Formula  Space group  Functional  Result
RhIn2  Fm-3m  BEEF-vdW  second-order elastic constant C44 25.93 GPa; intraband plasma frequency ω_p (isotropic average) 6.766 eV; ρ × λ (directional average) 9.403 10⁻¹⁶ Ω m²; Poisson's ratio ν_H in the Hill approximation 0.358; longitudinal sound speed in the polycrystalline material 3.774 km s⁻¹; polycrystalline shear wave velocity 1.774 km s⁻¹
Hg5STe4  R3m  Stillinger-Weber (force field)  second-order elastic constant C44 13.97 GPa; Poisson's ratio ν_H in the Hill approximation 0.350; longitudinal sound speed in the polycrystalline material 2.879 km s⁻¹; polycrystalline shear wave velocity 1.384 km s⁻¹; Debye temperature derived from elastic moduli 146.3 K